α-Al2O3 (R-3c), interstitial H next to interstitial O, charge 0, spin 1/2, about C1 symmetry, nucleus: Al with 6 O at 1.80 to 2.24 Å, 1.8 Å from the atom with the most spin; r²SCAN on HSE06 geometries (remark: this charge is never the stable one; the isotropic part lacks core polarization); ²⁷Al isotropic hyperfine coupling constant: -13.6 MHz; axial hyperfine coupling constant b of ²⁷Al with A∥ = a + 2b: 1.11 MHz
wurtzite AlN (P63mc), N on Al's site, charge -3, spin 1/2, about C1 symmetry, nucleus: Al with 4 N at 1.79 to 1.89 Å, 1.79 Å from the atom with the most spin; DD-PBE0 on HSE06 geometries (remark: the isotropic part lacks core polarization); ²⁷Al isotropic hyperfine coupling constant: 51.8 MHz; axial hyperfine coupling constant b of ²⁷Al with A∥ = a + 2b: 7.15 MHz